First-principles data

- BaSr in P63/mmc, neutral Sr-on-Ba antisite, 36-atom cell, Ba-rich: r2SCAN+SOC (remark: doubtful: it includes the strain energy of another functional's geometry) energy of formation -0.05 eV
- beryllium cadmium mercury telluride BeCdHgTe3 in Cm, no. 8, neutral beryllium vacancy defect, 36-atom supercell, referenced to the pure elements: PBEsol energy of formation 1.51 eV
- strontium zinc fluoride SrZn2F6 in P-31m, no. 162, neutral fluorine vacancy defect, 27-atom supercell, referenced to the pure elements: r²SCAN energy of formation 5.87 eV
- MgCo in Fd-3m, neutral Co-on-Mg antisite, 24-atom cell, Co-rich: TM (remark: doubtful: it includes the strain energy of another functional's geometry) energy of formation 0.93 eV